Crystal  Theory  Ideal work of separation (W_sep) [J/m^2]  Closest atomic contact across the interface [Å]  Dipole-induced potential shift at the interface [eV]
R-3m KLaTe2(0001) on Amm2 BaTiO3(100)  r²SCAN+rVV10  0.511  2.56  -1.73
Cmc21 Ag2GeS3(110) covered by P42/mnm ZnSb2O6(100)  r²SCAN+rVV10  1.01  1.85  0.461